Computed values

Crystal	System	Theory	Remark	Activation energy [eV]	Back-reaction barrier from the surface-bound products [eV]
α-cristobalite SiO2(101) with 4.9 single silanols per nm²	reaction O-W(NtBu)2(NMe2)* → O-WH(NtBu)2* + MeN=CH2 (β-hydride elimination; following O-H* + W(NtBu)2(NMe2)2 → O-W(NtBu)2(NMe2)* + HNMe2; the grafted W is bonded to one O of the surface), 1.63 nm² cell	RPBE//r2SCAN+rVV10	not checked against measurements	2.45	0.68